Simulation summary

DFT-PBEsol gives LiHg2AlSe4 (I-4) a C13 of 36.96 GPa, a C33 of 57.39 GPa, a C44 of 20.06 GPa, a Poisson's ratio (Hill) of 0.341, an aggregate compressional wave velocity V_P of 3.258 km s⁻¹ and a v_t (polycrystal) of 1.599 km s⁻¹.
DFT-HSE06 gives Rh2PtCoAl4 (R-3m) a C13 of 113.3 GPa, a C33 of 346.4 GPa, a C44 of 92.93 GPa, a maximum local spin moment of 1.670 μ_B, a Poisson's ratio (Hill) of 0.275 and an aggregate compressional wave velocity V_P of 6.061 km s⁻¹.